DFT results

At the r2SCAN ΔSCF on r2SCAN+rVV10 geometries level, a surface Hf atom (bonded to 5 O, and to C of the adsorbate; 0.8 Å below the adsorbate-free surface's top heavy atom) beside intact adsorbed SiMe4 on clean monoclinic HfO₂(001) surface (adsorption density 0.95 nm⁻²) (remark: its lab check passed, but had no case like this; the surface is metastable, as it has a lower form; its calibration, in a metal, may not carry over; less sure for a transition metal in a compound) shows a Hf 4f7/2 BE (vs. E_vac of the adsorbate-free surface, one-point calibration to experiment) of 22.23 eV.